DFT results

compound; case; theory; result
the third intermediate in the aqueous cleavage of the Si-N bond of SiF2-NH in the ring SiF2NH(SiH2NH)2 (a cluster model of silicon nitride) by acid hydrolysis with H3O⁺; "3 further explicit waters, etchant at 1 mol/L, associative path; at this point: adduct"; ωB97M-V/SMD//B3LYP-D4; "Si-N Wiberg bond order (bond to the leaving group) 0.42; intrinsic atomic orbital charge on the central Si 1.91 e; intrinsic atomic orbital charge on the leaving N -0.95 e; Si-O Wiberg bond order (new bond) 0.66"
third transition state in the aqueous cleavage of the Si-N bond of Si(NH2)2-NH in the ring Si(NH2)2NH(SiH2NH) (a cluster model of silicon nitride) by HF with H3O⁺; "3 further explicit waters, etchant at 1 mol/L, its parts already together, associative path; at this point: Si-N breaks"; ωB97M-V/SMD//B3LYP-D4; "Si-N Wiberg bond order (bond to the leaving group) 0.15; intrinsic atomic orbital charge on the central Si 1.86 e; intrinsic atomic orbital charge on the leaving N -1.02 e"